DFT results

- LiYAsH (#129): r²SCAN+rVV10 magnetization M 0.00 μ_B/atom